Crystal; Functional; Remark; Upper-terrace surface diffusion activation energy, hop mechanism [eV]; Ea for hopping along the step foot [eV]; Step-down diffusion barrier via the hopping mechanism, relative to the upper-edge site [eV]; Ehrlich–Schwöbel barrier via hopping (saddle-point energy at the step minus that on the terrace) [eV]; Descent saddle-point energy for the exchange mechanism, relative to the upper-edge adsorption site [eV]; ES barrier for descent by exchange, E_saddle(step) − E_saddle(terrace) [eV]
a single Al adatom at an A step (with a square microfacet) of Cu(111); RPBE; the same calculation in r2SCAN+rVV10 missed its lab check on barriers; 0.037; 0.314; 0.401; 0.347; 0.093; 0.039